Compound; Space group; System; Method; Remark; Result
SiC; F-43m; Si-site V at the (111) ESF, in the q = +1 charge state; HSE06 on r2SCAN geometries; not checked against measurements; "dopant segregation energy at the site closest to the fault plane, taken from the side of the polar fault with the lower dopant energy, negative values meaning segregation is favored 0.188 eV; minimum segregation energy over sites near the planar fault, for the side of the polar fault on which the defect has the lower energy, negative if bound to the fault 0.056 eV"
Ru; P63/mmc; tellurium on the ruthenium sublattice at the γus configuration for (0001) slip by 1/3[1-100]; PBEsol on r2SCAN geometries; "not checked against measurements; the reference site may not be converged"; E_seg at the site nearest the fault plane, negative for binding -0.854 eV